GaS, In substituting for Ga in a sheet, 1 in 18 by PBE => electron affinity (EA) 4.00 eV
MgCdTe2 in R3m, No. 160, (11-20) surface, 9.2 Å thick film by HSE06 => electron affinity (EA) 3.34 eV
Ga3AlPAs3 in R3m, (11-20) surface, 9.9 Å film by LDA => electron affinity (EA) 4.44 eV
Li4AgCuSb2 in R3m, No. 160, (11-20) surface, 6.9 Å thick film by r²SCAN+D4 => electron affinity (EA) 3.26 eV
orthorhombic tridymite (SiO2) in C2221, No. 20, (110) surface, 4.4 Å thick film by r²SCAN => electron affinity (EA) 2.32 eV [observed: SiO2 (amorphous): electron affinity 0.9 eV (300 K, approximate)]
3R-WS2 in R3m, No. 160, 2D slab, 5 monolayers by r²SCAN+rVV10 (remark: doubtful) => electron affinity (EA) 3.96 eV
BeZnO2 in P3m1, No. 156, (11-20) surface, 7.4 Å thick film by PBE => electron affinity (EA) 3.54 eV
InGaAlN3 in P3m1, No. 156, (11-20) surface, 8.2 Å thick film by LDA => electron affinity (EA) 4.75 eV
Bi3SbSe3Te3, 2D slab by r²SCAN (remark: doubtful) => electron affinity (EA) 4.58 eV
BiSbSeTe2 in Pm, No. 6, 2D slab, number of layers: 1 by PBE+D3(BJ) (remark: doubtful) => electron affinity (EA) 4.29 eV
MgZnO2 in R-3m, No. 166, (11-20) surface, 9.1 Å thick film by PBE+D3(BJ) => electron affinity (EA) 3.79 eV
W2S3Se in Cm, No. 8, 2D slab, 5 monolayers by r²SCAN+rVV10 (remark: doubtful: the smearing may have much effect on the result) => electron affinity (EA) 5.63 eV
ScInO3 in R-3, No. 148, (0001) surface, 4.8 Å thick film by PBEsol => electron affinity (EA) 3.26 eV
Zn2SeTe in P3m1, (11-20) surface, 6.3 Å film by HSE06@PBE => electron affinity (EA) 3.24 eV
β-Si3N4, (0001) surface, 7.3 Å thick film by HSE06@PBE => electron affinity (EA) 3.34 eV [observed: Si3N4 (amorphous): electron affinity 2 eV]
WMoS4, neutral S vacancy (next to 2 Mo and 1 W) in a sheet, 36-atom cell by r²SCAN => electron affinity (EA) 4.77 eV
W2Mo2S5Se3, I substituting for Se (site 2 of 3) in a sheet, 16.7% I by HSEsol (remark: doubtful) => electron affinity (EA) 3.56 eV
KLuF4 in R-3m, No. 166, (11-20) surface, 3.9 Å thick film by HSE06 => electron affinity (EA) 1.23 eV
antifluorite Mg2Sn in Fm-3m, No. 225, (111) surface, 7.8 Å thick film by r²SCAN => electron affinity (EA) 2.84 eV
PbSb2Te4 in R-3m, No. 166, 2D slab, 2 monolayers by r²SCAN => electron affinity (EA) 4.25 eV
WSSe in P-3m1, No. 164, 2D slab, 2 monolayers by HSE06@PBE => electron affinity (EA) 3.09 eV
Mg2PBr in R3m, No. 160, (11-20) surface, 16.9 Å thick film by HSE06@PBE => electron affinity (EA) 3.96 eV
Cs2PdC2 in P-3m1, No. 164, (11-20) surface, 8.6 Å thick film by HSE06@PBE => electron affinity (EA) 1.48 eV
Bi2Sb2SeS3Te2, neutral V_S (site 1 of 3) in a sheet, supercell size: 20 atoms by HSE06@PBE (remark: doubtful) => electron affinity (EA) 4.41 eV
In3Al2As2Sb3 in Imm2, No. 44, (100) surface, 6.7 Å thick film by PBE => electron affinity (EA) 4.56 eV
Si2CGe in Pmn21, No. 31, (100) surface, 6.5 Å thick film by PBEsol => electron affinity (EA) 4.48 eV
beta-PbF2, (111) surface, 6.9 Å thick film by PBE => electron affinity (EA) 2.13 eV
GeBi2Te4, sheet by PBE (remark: doubtful) => electron affinity (EA) 3.98 eV
Cd2SSe in P4/nmm, (100) surface, 8.0 Å film by PBEsol => electron affinity (EA) 4.63 eV
MgCd2SeTe2 in Cm, No. 8, (010) surface, 4.5 Å thick film by HSE06@PBE => electron affinity (EA) 3.19 eV
wurtzite GaAs, (10-10) surface, 13.7 Å thick film by RPBE+D3 => electron affinity (EA) 3.70 eV [observed: GaAs (F-43m): electron affinity 4.07 eV (p-type)]
In3N2As in Imm2, No. 44, (100) surface, 7.5 Å thick film by PBEsol => electron affinity (EA) 4.43 eV